With transition-state theory on HSE06-D3(BJ)//r2SCAN+rVV10, we obtain for the reaction SiH3CH3(g) → SiH3* + CH3* (dissociative adsorption) at neighbouring atoms of two dimers in one row (bare Si and bare Si) on 2×1-reconstructed Si(001), otherwise H-terminated (2.36 nm² surface cell) (remark: r2SCAN+rVV10 missed its lab check on barriers) a log10 of the rate constant of crossing the barrier in s⁻¹ (from the adsorbed state, 800 °C) of 7.3 and a log10 of the rate constant of crossing the barrier in s⁻¹ (from the adsorbed state, 1000 °C) of 8.0.